Simulation summary

formula; space group; system; functional; remark; result
WMoN2; #25; -; r2SCAN+rVV10; -; calculated band gap 0.00 eV
MoS2; -; nanosheet, +1.5% biaxial strain in its plane; HSE06; -; calculated band gap 2.02 eV
Hg6SSe4Te; #156; -; Stillinger-Weber (force field); -; "elastic constant C44 16.66 GPa; Poisson's ratio (Hill average) 0.344; longitudinal speed of sound in a polycrystal 3.024 km/s; transverse speed of sound in a polycrystal 1.473 km/s; elastic Debye temperature 161.4 K"
MgZn3O4; #38; -3.6% biaxial strain in the (010) plane, other dimensions held; SCAN; -; electron effective mass 0.27 m_e
Li3Bi; P63/mmc; +2.4% uniaxial strain along [11-20], other dimensions held; PBEsol; doubtful; static dielectric constant 14.6
NbTiSi2; #187; -; PBE; -; "density 5.236 g/cm³; mean distance to the nearest neighbour 2.679 Å; lattice constant a 2.941 Å; lattice constant c 8.339 Å; mean distance from the Nb site to its 6 nearest neighbours 2.707 Å"
SnGeO3; C2/m; -0.75% biaxial strain in the (001) plane; r2SCAN+D3(BJ); -; longest distance from Sn to its first shell of neighbours 2.132 Å
Pd2Te2SeS; #156; P3m1 order with 38% unlike pairs; LDA; -; volume 20.1 Å³/atom